DFT results

Crystal & System & Theory & Remark & E$_{B}$(Zn 2p) − ⟨E$_{B}$(Zn 2p, defect-free film)⟩ [eV] \\
\hline
amorphous indium gallium zinc oxide with an atomic ratio of In:Ga:Zn = 4:1:1 & Zn atom (neighbours O at 1.92, 2.06 and 2.13 Å; H at 1.56 Å; nearest metal Ga at 2.93 Å; 1.56 Å from the defect) at interstitial H (charge -1; as H on metal; nearest metals Zn at 1.6 Å, In at 2.4 Å, Ga at 2.9 Å, In at 3.0 Å and In at 3.0 Å) & r2SCAN ΔSCF & not checked against measurements; a learned potential made the glass; usually not the lowest form at this charge; without the cell's charged background, about 0.2 eV higher per unit of positive charge & -0.17 \\